Calculated properties

Within HSE06, a substitutional N impurity at the O site neighboring a substitutional F impurity at the O site (N_O–F_O) in rhombohedral AlLaO3 (R-3c) (remark: shallow levels aren't counted) is found to have a highest stable q of 5 e and a lowest stable net charge of 0 e.